DFT results

r2SCAN ΔSCF on r2SCAN+rVV10 geometries run on HfO2(001) (monoclinic, clean surface), surface O atom (bonded to 4 Hf; 2.6 Å below the surface's top heavy atom; one of 4 alike) (remark: its lab check passed, but had no case like this; the surface is metastable, as it has a lower form) finished: binding energy E_b of the oxygen 1s level with respect to the vacuum level on a scale anchored to one measured peak = 536.13 eV, O 1s core-level shift with respect to the substrate line = 0.08 eV, O 1s BE shift from the substrate line (initial-state part only) = 0.03 eV, final-state term of ΔE_B(O 1s) relative to the substrate peak = 0.05 eV
HSE06 ΔSCF on r2SCAN+rVV10 geometries run on (101) face of alpha-cristobalite SiO2 carrying 4.9 hydroxyls per square nanometre as single silanols, O atom (in CH4InO; bonded to H and In; accepting an H bond from O) of the adsorbed product of the step O-InMe2* + H2O → O-InMe(OH)* + CH4 (earlier: InMe3 binds at O-H and loses Me as CH4), surface coverage 0.61 nm⁻² (remark: its lab check passed, but had no case like this; the product may have lower forms) finished: binding energy E_b of the oxygen 1s level with respect to the vacuum level of the surface without adsorbates (calibrated to one measured line) = 537.34 eV, O 1s core-level shift with respect to the substrate line = -0.61 eV
PBEsol ΔSCF on r2SCAN+rVV10 geometries run on a-Al2O3 (7.2 OH/nm²), O atom (in C2F3O2; bonded to C; accepting 2 H bonds from O) of reacted CF3COOH (split into C2F3O2 (on Al) and H (on O)), surface coverage 0.90 nm⁻² (remark: its lab check passed, but had no case like this; one small patch, and a learned potential made the glass; the surface is metastable, as it has a lower form; other products may be lower) finished: binding energy E_b of the oxygen 1s level with respect to the vacuum level of the surface without adsorbates (calibrated to one measured line) = 537.78 eV, O 1s core-level shift with respect to the substrate line = 1.74 eV